Crystal  Space group  System  Theory  Remark  Result
monoclinic Sn<sub>6</sub>P<sub>3</sub>Se<sub>4</sub>S<sub>2</sub>  C2/m  -  r2SCAN+D3(BJ)  -  volume 23.7 A^3/atom
orthorhombic Pt<sub>3</sub>Ni<sub>7</sub>  Amm2  -  r2SCAN  -  net magnetic moment μ 0.67 μB/atom
monoclinic W<sub>4</sub>BC  P2/c  -1.5% (100) biaxial strain  PBEsol  -  density of states within about 0.4 eV of the Fermi energy 0.434 states/eV per atom; E<sub>strain</sub> 9.350 meV per atom; direction-averaged in-plane stress σ<sub>ip</sub> (positive for tension) -7.727 GPa
trigonal AlGaN<sub>2</sub>  P-3m1  -  r2SCAN  -  volume 8.8 A^3/atom
rhombohedral Ag<sub>3</sub>HgSe<sub>2</sub>  R32  -  HSE06  -  calculated band gap E<sub>g</sub> 0.00 eV
tetragonal Cr<sub>8</sub>Pt  I4/mmm  -  SevenNet-l3i5 (machine-learned potential)  -  G<sub>VRH</sub> 60.12 GPa; Hill-averaged Young's modulus 166.8 GPa; C<sub>11</sub> 290.1 GPa; C<sub>12</sub> 218.0 GPa; C<sub>13</sub> 220.6 GPa; C<sub>33</sub> 317.1 GPa
monoclinic Ca<sub>4</sub>SiGe<sub>3</sub>  Cm  -  HSE06  -  density of states within about 0.2 eV of the Fermi energy 0.323 states/eV per atom
Fe3Co5Pd2  P3m1  -  AM05  -  density of states within about 0.2 eV of the Fermi energy 1.164 states/eV per atom; degree of spin polarisation around E<sub>F</sub> -67.36 %; max. atomic spin moment m<sub>s</sub> 2.715 μB
NiRh2Al3  P-3m1  -  PBEsol  -  density of states within about 0.2 eV of the Fermi energy 0.610 states/eV per atom
rhombohedral CrSnS<sub>2</sub>  R-3m  120-degree spiral spin configuration  PBEsol  -  density of states within about 0.4 eV of the Fermi energy 0.560 states/eV per atom; max. atomic spin moment m<sub>s</sub> 2.473 μB; magnetic energy difference ΔE vs. the FM-start calculation -0.235 meV per Cr atom
rhombohedral Rb<sub>2</sub>KAu<sub>3</sub>Bi<sub>2</sub>  R-3m  +1.5% shear, axes [0001] and [11-20]  HSE06  -  calculated smallest direct gap 1.604 eV; E<sub>strain</sub> -0.832 meV per atom; σ<sub>shear</sub> 0.090 GPa
B19 TiPd  Pmma  -0.5% [001] uniaxial strain  MACE-MPA-0 (machine-learned potential)  -  E<sub>strain</sub> 0.191 meV per atom; uniaxial tensile stress (negative in compression) -0.781 GPa
orthorhombic Ag<sub>3</sub>BiSe<sub>4</sub>  Amm2  -  MACE-MPA-0 (machine-learned potential)  -  volume 27.3 A^3/atom
Y2MnNi4P3  P-4m2  -  PBEsol  -  shear sound speed (polycrystalline) 3.317 km/s; Debye temperature from elastic constants 458.6 K
monoclinic HfZr<sub>3</sub>N<sub>4</sub>  C2/m  -0.75% [100] uniaxial strain  r2SCAN  -  density of states within about 0.2 eV of the Fermi energy 0.307 states/eV per atom; E<sub>strain</sub> 0.780 meV per atom; uniaxial tensile stress (negative in compression) -2.570 GPa
orthorhombic HAlS<sub>2</sub>  Pmn2<sub>1</sub>  -  r2SCAN+D3(BJ)  -  median photon energy of the optical transitions 7.550 eV
tetragonal Ru<sub>2</sub>PtGa<sub>3</sub>  P4/mmm  -  r2SCAN  -  calculated band gap E<sub>g</sub> 0.00 eV
cubic CrAu<sub>3</sub>  Pm-3m  (001) in-plane biaxial strain of +2%, no out-of-plane cell relaxation  r2SCAN  -  density of states within about 0.2 eV of the Fermi energy 0.329 states/eV per atom; mean Fermi speed 7.124 10⁵ m/s; degree of spin polarisation around E<sub>F</sub> -16.45 %; max. atomic spin moment m<sub>s</sub> 4.109 μB; orbital magnetic moment of the most magnetic element -0.026 μB; E<sub>strain</sub> 11.59 meV per atom
tetragonal TiNb<sub>2</sub>Si<sub>2</sub>  P4/mbm  -1.5% (001) biaxial strain  LDA  -  calculated band gap E<sub>g</sub> 0.00 eV
orthorhombic CoPtSi<sub>2</sub>  Pmc2<sub>1</sub>  -  vdW-DF-C09  -  volume 13.3 A^3/atom
monoclinic C<sub>6</sub>N<sub>6</sub>O<sub>3</sub>  P2<sub>1</sub>  at a pressure of 2 GPa  r2SCAN+D4  doubtful  hole effective mass m<sub>h</sub>* harmonically averaged over directions 3.621 m_0
tetragonal NaPdTl<sub>2</sub>F<sub>6</sub>  I4/mmm  -  SOGGA  -  density of states within about 0.2 eV of the Fermi energy 0.493 states/eV per atom
Ba4Hf3SnO12  P4/mmm  -  r2SCAN  -  volume 14.4 A^3/atom
cubic Cs<sub>2</sub>AgRhCl<sub>6</sub>  Fm-3m  -  HSE06  -  volume 27.1 A^3/atom